Simulation summary

Calculations on AgSnF5 (C2/c) with r2SCAN shifted to the HSE06 gap yield an energy at which direct absorption first reaches 1 per micrometre of 3.74 eV, a calculated blueshift of the absorption onset from the bandgap of 0.47 eV, an energy at which direct absorption first reaches 10 per micrometre of 6.90 eV, an α at 589 nm (direct transitions only) of 0.00 per μm and a theoretical maximum power conversion efficiency of a 0.5 μm thick solar cell from direct absorption of 0.8 %.